Calculated properties

1. dissociation of adsorbed Al(C₂H₅)₃ into adsorbed Al(C₂H₅)₂ and C₂H₅ on the Al/Ir-terminated IrAl(110) surface bearing 2.9 PF₃ per nm², surface cell area 1.02 nm²: r2SCAN+rVV10//rev-vdW-DF2 (remark: the same calculation in rev-vdW-DF2 missed its lab check on clean surfaces' barriers; a bond is so stretched that an adsorbate may be little more than its pieces; an adsorbed state may be short-lived; it may split as it lands; the barrier may be far too high, as the path may not begin at the reactant's lowest pose; the saddle has no imaginary mode on a rigid slab) forward activation barrier from the adsorbed reactant 0.46 eV